With DFT (PBEsol), we obtain for the band of the symmetric Hf-O stretch of O bonded to two Al and Hf (mixed with the Al-O stretch of O bonded to two Al and Hf; skeletal bend at Al bonded to six O; one mode per cell) at the reacting site after the step O-H* + O-Hf(OH)3* → (O)2Hf(OH)2* + H2O (earlier: HfCl4 binds at O-H and loses Cl as HCl, then H2O replaces the grafted group's Cl with OH, releasing HCl (three times)) on (0001)-oriented α-Al2O3 with a hydroxylated surface (15.3 bridging OH sites/nm²) (1.4 nm² cell) (remark: such values missed their lab check in r2SCAN+rVV10; the product may have lower forms) a harmonic vibrational wavenumber ν̃ of 834 cm-1.